bare a-InGaZnO₄, surface Zn atom (bonded to 3 O, and to C and Zn of the adsorbate; 1.4 Å below the adsorbate-free surface's top heavy atom) beside intact adsorbed ZnEt2, coverage 0.86 per nm² | r2SCAN+rVV10 (remark: one small patch, and a learned potential made the glass; at best metastable, as a reacted form is lower) | shortest Zn–O bond: 1.92 angstrom | Zn-O bond length (max): 2.11 angstrom | bond length between surface Zn and adsorbate C: 2.14 angstrom | Zn–Zn bond distance to the adsorbed species: 2.61 angstrom
hydroxylated wz-ZnO(0001) (5.6 μ-OH nm⁻²), surface Zn atom (bonded to 4 O; 1.2 Å below the adsorbate-free surface's top heavy atom; one of 2 alike) beside the adsorbed product of the step O-H* + ZnEt2 → O-ZnEt* + C2H6, coverage 0.92 per nm² | r2SCAN+rVV10 (remark: the slab has an unscreened polarization field; the product may have lower forms) | shortest Zn–O bond: 1.98 angstrom | Zn-O bond length (max): 2.04 angstrom